Calculated properties

| crystal | space group | case | functional | remark | result |
|---|---|---|---|---|---|
| hexagonal La2O3 | P-3m1 | Hf on La's site next to Hf on La's site, in its lowest form at each charge | HSE | not checked against measurements | lowest principal value of the elastic dipole (positive if it expands the crystal) (charge 0) -13.6 eV; middle principal value of the elastic dipole (positive if it expands the crystal) (charge 0) -2.9 eV; highest principal value of the elastic dipole (positive if it expands the crystal) (charge 0) 1.5 eV |
| zinc-blende GaAs | F-43m | interstitial N, in the lowest form on its migration path | GGA-PBEsol | the same calculation in r2SCAN missed its lab check | lowest principal value of the elastic dipole (positive if it expands the crystal) (charge -1, Fermi level at the valence band top) -1.4 eV; middle principal value of the elastic dipole (positive if it expands the crystal) (charge -1, Fermi level at the valence band top) 3.7 eV; highest principal value of the elastic dipole (positive if it expands the crystal) (charge -1, Fermi level at the valence band top) 10.6 eV |